Calculated properties

Calculations on PdPt₅Ge₃ [Amm2] (at 8 GPa) with PET-MAD-S 1.6 (machine-learned potential) yield a volume of 15 A^3/atom. With LDA, we obtain for GaInN₂ [P3m1] a volume of 13 A^3/atom. Calculations on PtPdGe [P6̄2m] with MS2 yield a volume of 15 A^3/atom. Calculations on MgMnTe₂ [P4̄m2] with MACE-MPA-0+D3(BJ) (machine-learned potential) yield a volume of 32 A^3/atom. Calculations on Hg2CoF6 [Pnnm] with PBE+U yield a volume of 16 A^3/atom. Calculations on LaFeSb₃ [Pbcm] with PBE yield a volume of 25 A^3/atom. With LDA, we obtain for Ba₃Sc₂O₅F₂ [I4/mmm] a volume of 15 A^3/atom. With PET-OMAD-S (machine-learned potential), we obtain for Na₄Rh₂HgSi [R3m] a volume of 18 A^3/atom.